Computed values

Q: What does ωB97X-D3(BJ) give for gaseous SiMe3(OAc)⁻ (doublet, anion of: (acetato)trimethylsilane) (remark: the ion is at best metastable)?
A: The narrowest C–Si–O angle is 90 degrees, the largest C–Si–O bond angle is 164 degrees and the oxygen–silicon–oxygen angle is 71 degrees.

Q: What does ωB97X-D3(BJ) give for gaseous SiMe3(O2CH)⁺ (doublet, cation of: (formato)trimethylsilane)?
A: The narrowest C–Si–O angle is 81 degrees, the largest C–Si–O bond angle is 152 degrees and the oxygen–silicon–oxygen angle is 71 degrees.